Compound  Symmetry  System  Theory  Result
ordered TiGe0.5Si1.5 (100)  C2, no. 5  4.2 Å film  PBEsol  work function Φ 4.3 eV
monoclinic GaAlO3 (100)  -  5.8 Å film  PBE+D3  IP 6.9 eV